Simulation summary

Calculations on the aqueous-phase ligand substitution [Cd(H$_2$O)$_7$]²⁺ + C$_3$H$_3$N$_2$⁻ → [Cd(C$_3$H$_4$N$_2$)(OH)(H$_2$O)$_4$]⁺ + 2 H$_2$O (ligand, in any protonation state: imidazole) with PBE0-D3(BJ)/SMD//B3LYP-D4 with 12 explicit outer waters (remark: the same calculation in ωB97M-V/SMD missed its lab check; the method's mean absolute error on like measurements is 2.2 log units) yield a log K for binding at 25 °C of 13.6.
With ωB97M-V/SMD//B3LYP-D4 with 12 explicit outer waters plus a DLPNO-CCSD(T) correction found without them, we obtain for the aqueous-phase ligand substitution [Zn(H$_2$O)$_6$]²⁺ + C$_3$H$_3$N$_2$⁻ → [Zn(C$_3$H$_4$N$_2$)(OH)(H$_2$O)$_3$]⁺ + 2 H$_2$O (ligand, in any protonation state: imidazole) (remark: the same calculation in ωB97M-V/SMD missed its lab check; the method's mean absolute error on like measurements is 2.3 log units) a log K for binding at 25 °C of 13.1.